Computed values

* wurtzite-structure GaN containing 4.17 at.% zinc and 4.17 at.% tin relative to total cations, relaxed lattice parameters and positions (zero stress), one Ga44Zn2Sn2N48 SQS, no configurational averaging: GGA-PBEsol (remark: the same calculation in r2SCAN+rVV10 missed its lab check) ε∞,⊥ 6.04, optical dielectric constant along the c-axis 6.25
* SiMe3Cl adsorbed on dried amorphous SiO2, with strained, exposed Si and 1.4 free OH per nm², adsorbed without dissociation, 0.69/nm²: ωB97M-V//r2SCAN+rVV10 (remark: the same calculation in r2SCAN+rVV10 missed its lab check; one small patch, and a learned potential made the glass; the surface is metastable, as it has a lower form) E_slab+ads − E_slab − E_ads,free -0.74 eV
* amorphous indium gallium zinc oxide with an atomic ratio of In:Ga:Zn = 3:1:2, O atom (bonded to 2 In, 1 Ga and 1 Zn; to 1 In and 3 Zn without the defect; 3.54 Å from the defect) at interstitial H (charge -1; as a hydroxyl; nearest metals Ga at 2.3 Å, In at 2.7 Å, In at 2.7 Å, Zn at 3.1 Å and In at 3.2 Å): LAK on r2SCAN geometries (remark: such values missed their lab check; a learned potential made the glass; metals trap two of the electrons, and in HSE06 such forms are almost never as stable as charge +1; includes a lasting rearrangement of the glass) C_Q (e²qQ/h) of ¹⁷O 1.87 MHz
* wurtzite aluminum nitride (P6_3mc), O_i defect, charge state 0: r²SCAN (remark: such values missed their lab check) N 1s XPS binding energy shift from the pristine host (initial-state approximation, one atom 1.5 Å away from the defect center) 1.22 eV, N 1s XPS binding energy shift from the pristine host (initial-state approximation, one atom 2.4 Å away from the defect center) -0.41 eV, N 1s binding-energy shift from the defect-free crystal in the initial-state approximation (average of 2 atoms 2.7 Å from the defect center) -0.10 eV, N 1s binding-energy shift from the defect-free crystal in the initial-state approximation (average of 2 atoms 2.9 Å from the defect center) 0.02 eV, N 1s binding-energy shift from the defect-free crystal in the initial-state approximation (average of 2 atoms 3.2 Å from the defect center) 0.15 eV, N 1s XPS binding energy shift from the pristine host (initial-state approximation, one atom 3.5 Å away from the defect center) -0.19 eV
* 4H-silicon carbide (P6_3mc), nearest-neighbor C_i–Ti_Si pair, 4H polytype, charge -2, Cs symmetry, atom: the defect's C, with 1 C, 2 Si and 1 Ti as neighbours: r²SCAN ωE (stiffest axis, all other atoms clamped) 1114 cm⁻¹, single-atom vibrational frequency along the axis of intermediate stiffness with all other atoms frozen 643 cm⁻¹, single-atom vibrational frequency in the softest direction with all other atoms frozen 610 cm⁻¹
* gaseous SnF4(PMe3): PBE0-D3(BJ) shortest center-to-ligand Sn-F distance 1.897 Å, longest Sn-F bond length, centre to ligand 1.933 Å, Sn-P internuclear separation (center-ligand) 2.578 Å, IAO atomic charge at the Sn center 1.96 e, q(Sn) of the central atom from Bader analysis 2.56 e
* PtAl2 (Fm-3m), C trapped at a vacancy of Pt: PBEsol on rescaled r2SCAN geometries (remark: not checked against measurements; a lower, broken-up form of the interstitial isn't counted) log₁₀(N_vac/N_host) for a trapped C fraction of 0.5 at T = 100 °C -37.8, log₁₀(N_vac/N_host) for a trapped C fraction of 0.5 at T = 400 °C -21.4, log₁₀(N_vac/N_host) for a trapped C fraction of 0.5 at T = 800 °C -13.8
* reaction Ru(tmm)* → Ru* + tmm* on Ru(10-15), tmm: trimethylenemethane: RPBE//rev-vdW-DF2 (remark: this method puts whole depositions too far uphill) energy change of the surface reaction, each species adsorbed on its own 0.02 eV
* single Ni atom adsorbed on Ni(110): RPBE closest Ni separation at the diffusion saddle point (lowest-barrier hop) 2.27 Å, zTS − z_top(clean) for the lowest-barrier hop 1.11 Å, q_Bader at the saddle point of the easiest hop 0.02 e, Hirshfeld spin moment (absolute value) of the diffusing adatom at the top of the lowest hopping barrier 0.90 μB
* Si(111) surface with each topmost Si atom bonded to one H atom, etch step (*Si)GeCl3 + H2O(g) → *SiH + GeCl3(OH)(g) (H2O breaking the last Ge-Si back bond), computational cell spanning 1.15 nm² in the surface plane: HSE06-D3(BJ)//r2SCAN+rVV10 (remark: its k-points omit Γ, so the gap may be too wide) slab LUMO energy vs. vacuum after reaction, with any gas-phase product removed -3.42 eV
* pristine TiN(100), surface Ti atom (bonded to 5 N, and to N of the adsorbate; 0.1 Å below the adsorbate-free surface's top heavy atom) beside intact adsorbed Hf(NMe2)4, θ = 0.86 nm⁻²: PBEsol ΔSCF on r2SCAN+rVV10 geometries (remark: its lab check passed, but had no case like this; its calibration, in a metal, may not carry over) Ti 2p3/2 binding energy (referenced to the Fermi level, calibrated to one measured line) 454.65 eV
* GaF3 bulk phase (R-3c), etch reaction GaF3(s) + 3 HNMe2(g) → Ga(NMe2)3(g) + 3 HF(g): RPBE//r2SCAN+rVV10 (remark: only r2SCAN+rVV10 has a lab check's verdict) overall reaction energy per atom removed 3.03 eV
* IGZO (P2/m), nearest-neighbor V_O–Hf_In pair, ordered cation arrangement, In site coordinated by 6 O (mean bond 2.19 Å), O site coordinated by 1 Ga + 3 In (mean bond 2.15 Å), magnetization 1 μB in the +2 charge state and 0 μB in the +1 charge state, metastable geometry in the +1 charge state: r²SCAN (remark: one charge is never the lowest (negative U); the pair isn't bound at some charges; from an extrapolated curve; such barriers missed their lab check, and real ones can be far lower) nonradiative electron capture barrier in the Marcus approximation, charge state +2 before capture 0.11 eV, Marcus-theory energy barrier to hole capture, initial charge +1 0.20 eV
* InCl3 adsorbed on the clean β-Ga2O3(010) surface, adsorbed without dissociation, 0.73/nm²: r2SCAN+rVV10 (remark: partly dissociated, with a bond stretched by over 18%; the surface is metastable, as it has a lower form; a bond of the surface opens) Bader charge on the adsorbate (net, positive for electron loss) 0.08 e, change in vacuum level on adsorption 0.14 eV
* clean (110) surface of molybdenum, HfCl4 adsorbed on a full inhibitor layer of trimethoxy(propyl)silane (bound by Si(nPr)(OMe)3 → SiC5H13O2* + CH2O* + ½ H2; 2.0 per nm²), 1.54 nm² surface unit cell, gas-phase pressure of 10 Pa: transition-state theory on r2SCAN+rVV10 (remark: not checked against measurements; it binds more strongly between the inhibitors; with estimated vibrations) log10 θeq of the intact molecule at 250 °C, neglecting reactions -8.7
* RuF2 + O⁺ + 2e⁻ channel in the electron ionization of gas-phase RuOF2: ωB97M-V//ωB97X-D3(BJ) (remark: not checked against measurements) thermochemical onset at 0 K 17.78 eV